orthorhombic Tb(SeO$_{3}$)Cl (#62) / r2SCAN shifted to the HSE06 gap / static refractive index n(0): 1.79 / electronic contribution to the dielectric constant: 3.19 / refractive index n (λ = 589 nm): 1.81 / birefringence in the long-wavelength limit: 0.094 / 589 nm birefringence: 0.102 / Abbe no.: 41
trigonal C$_{6}$H$_{15}$N$_{3}$OP$_{2}$ (#147) / r2SCAN+rVV10 shifted to the HSE06 gap / static refractive index n(0): 1.68 / electronic contribution to the dielectric constant: 2.83 / refractive index n (λ = 589 nm): 1.70 / birefringence in the long-wavelength limit: 0.029 / 589 nm birefringence: 0.030 / Abbe no.: 47
orthorhombic Sr$_{2}$MgZrS$_{5}$ (#36) / r2SCAN shifted to the HSE06 gap / static refractive index n(0): 2.38 / electronic contribution to the dielectric constant: 5.66 / refractive index n (λ = 589 nm): 2.58 / birefringence in the long-wavelength limit: 0.139 / 589 nm birefringence: 0.173 / absorption threshold for vertical transitions at α = 1 μm⁻¹: 2.43 eV
orthorhombic YbB$_{4}$O$_{7}$ (#31) / r2SCAN shifted to the HSE06 gap + spin-orbit coupling / static refractive index n(0): 1.73 / electronic contribution to the dielectric constant: 3.01 / refractive index n (λ = 589 nm): 1.75 / birefringence in the long-wavelength limit: 0.006 / 589 nm birefringence: 0.007 / Abbe no.: 67
monoclinic LiCrV$_{2}$O$_{7}$ (#5) / r2SCAN+U shifted to the HSE06 gap / static refractive index n(0): 2.16 / electronic contribution to the dielectric constant: 4.66 / refractive index n (λ = 589 nm): 2.25 / birefringence in the long-wavelength limit: 0.121 / 589 nm birefringence: 0.129 / Abbe no.: 17
Eu2BrClF2 (P4mm) / r2SCAN shifted to the HSE06 gap / static refractive index n(0): 1.81 / electronic contribution to the dielectric constant: 3.27 / refractive index n (λ = 589 nm): 1.85 / birefringence in the long-wavelength limit: 0.042 / 589 nm birefringence: 0.051 / Abbe no.: 26
PuCl2F2 (Cmmm) / r2SCAN+rVV10 shifted to the HSE06 gap / static refractive index n(0): 1.81 / electronic contribution to the dielectric constant: 3.27 / refractive index n (λ = 589 nm): 1.85 / birefringence in the long-wavelength limit: 0.176 / 589 nm birefringence: 0.215 / Abbe no.: 22
Al₂Li₂S₃Se (C2) / r2SCAN shifted to the HSE06 gap / static refractive index n(0): 2.07 / electronic contribution to the dielectric constant: 4.26 / refractive index n (λ = 589 nm): 2.13 / birefringence in the long-wavelength limit: 0.024 / 589 nm birefringence: 0.029 / Abbe no.: 25